| Crystal | Space group | Method | K_0 [GPa] |
|---|---|---|---|
| SrRhIrGe2 | I-4m2 | PET-MAD-S 1.6 (machine-learned potential) | 86 |